Simulation summary

| Crystal | System | Functional | Remark | Mean energy of formation per adsorbate from Ta(s) at 0.9 per nm² [eV] | Mean energy of formation per adsorbate from Ta(s) at 14.3 per nm² [eV] |
|---|---|---|---|---|---|
| (101̄1)-oriented, nitrogen-terminated epsilon-phase TaN with an atomic tantalum overlayer | 1.12 nm² cell | rev-vdW-DF2 | not checked against measurements | 1.59 | 0.45 |